First-principles data

Q: What does OFR2 give for MgCN2 (P63/mmc) (shear strain of +6.75% between the [1-100] and [0001] directions)?
A: The energy relative to the unstrained structure is 0.489 meV atom⁻¹ and the τ_shear is 0.426 GPa.

Task: estimate the vdW-DF-C09 result for K2ZnGeO4 (I-4).
Answer: V/N 14.9 Å³ per atom

Task: estimate the GGA-PBEsol result for La2AlSn (Amm2).
Answer: bulk modulus 55 GPa

Q: What does PET-MAD-S 1.6 (machine-learned potential) give for GeSi5C5Sn (P3m1) ((0001) biaxial strain, ε = +1.6%)?
A: The energy relative to the unstrained structure is 6.936 meV atom⁻¹ and the mean in-plane normal stress in the tension-positive convention is 5.445 GPa.

Task: estimate the r²SCAN result for SrMg2N2 (P-3m1) (+0.75% uniaxial strain along [1-100]).
Answer: average Poisson strain -0.160 %

Task: estimate the r2SCAN-L result for MoPt2-type CrNi2.
Answer: near-Fermi-level density of states (DOS, window half-width ≈ 0.2 eV) 0.979 states/eV per atom and average electron speed at the Fermi level 2.719 10⁵ m/s

Q: What does vdW-DF2 give for TlHSe (I4mm) (remark: doubtful)?
A: The hole conductivity effective mass (directional harmonic mean) is 0.514 m_e.

Q: What does PET-OMat-S+D3(BJ) (machine-learned potential) give for Sr2ZnBiAs (Cmc21)?
A: The lowest optical-branch frequency at the BZ center (negative for an imaginary mode) is 37.92 1/cm, the orientation-averaged phonon thermal conductivity at 300 K is 1.146 W/(m·K) and the Tr(κL)/3 at 300 K with zero isotopic mass variance is 1.150 W/(m·K).